Computed values

the reaction Ru(cymene)(chd)(g) + 16 NH3(g) → Ru(s) + 16 HCN(g) + 27 H2(g) (chd: 1,3-cyclohexadiene, cymene: p-cymene) was studied in CCSD(T) with measured sublimation enthalpies, where its reaction enthalpy at 298 K equals 28.15 eV.
the reaction Rh(MeCp)(chd)(g) + 24 HCOOH(g) → Rh(s) + 36 CO(g) + 39/2 H2(g) + 12 H2O(g) (chd: 1,3-cyclohexadiene) was studied in ωB97M-V with measured sublimation enthalpies (remark: this method missed its lab check), where its reaction enthalpy at 298 K equals 22.24 eV.
the reaction Ir(MeCp)(cod)(g) + 9/2 CH3OH(g) → Ir(s) + 7 C2H4(g) + 9/2 HCHO(g) (cod: 1,5-cyclooctadiene) was studied in CCSD(T) with measured sublimation enthalpies, where its reaction enthalpy at 298 K equals 6.41 eV.
Within ωB97M-V with measured sublimation enthalpies, the reaction MoO2F2(g) + 6 HCOOH(g) → Mo(s) + 6 CO2(g) + 3 H2(g) + 2 H2O(g) + 2 HF(g) (remark: this method missed its lab check) is found to have a reaction enthalpy at 298 K of -1.63 eV.